Q: What does r2SCAN with HSE06 band edges give for the point defect Li_Ca in monoclinic Ca2MgWO6 (P21/c)?
A: The number of singly occupied orbitals in the +1 charge state is 0.00, the number of singly occupied orbitals in the 0 charge state is 1 and the number of singly occupied orbitals in the -1 charge state is 0.00.

Q: What does r²SCAN give for the (111) surface plane of L21 Cu2TiAl (top layer half a plane of Cu, then Ti)?
A: The WF is 4.06 eV.

Task: estimate the r²SCAN result for the (101) surface of Ba2Mn2OSe2F2 (I4/mmm) (ending in half a plane of Se over Mn, from the bulk band edges).
Answer: ionization energy 4.72 eV

Task: estimate the HSE result for the (001) surface of BaLa2In2O7 (P42/mnm) (ending in Ba2O2 over O, from the bulk band edges).
Answer: ionization energy 4.40 eV

Task: estimate the r2SCAN+rVV10 with HSE06 band edges result for the point defect F_S in bulk Janus 3R-MoSeS.
Answer: trap level Et − Ev (+/0) 0.76 eV, donor ionization energy (+/0) 0.60 eV, acceptor ionization energy (0/-) 1.26 eV and trap depth Ec − Et (0/-) 0.10 eV

Task: estimate the r2SCAN with HSE06 band edges result for the point defect La_Sr in tetragonal SrWO4 (P4/nbm) (remark: further charges may be stable).
Answer: ZPL (h⁺ capture at q = 0) 4.24 eV, relaxation energy E_rel (hole capture, initial charge 0) 1.02 eV, average phonon energy for hole capture in charge state 0 82 meV, lower limit of the Huang-Rhys parameter for hole capture at q = 0 12.4, classical barrier ΔEb for non-radiative hole capture in the 0 charge state 2.53 eV and vertical emission energy for radiative hole capture by the 0 state 3.22 eV

Task: estimate the r²SCAN result for a substitutionally disordered alloy of Gd0.75Y0.25AlO3 (Pnma).
Answer: formation energy -3.59 eV/atom

Task: estimate the r2SCAN with HSE06 band edges result for the point defect N_S in orthorhombic Cd2ZnS3 (Imm2) (crystallographic site 2b, atomic coordinates (0, 0.5, 0.72)).
Answer: acceptor ionization energy (0/-) 0.46 eV and trap depth Ec − Et (0/-) 1.90 eV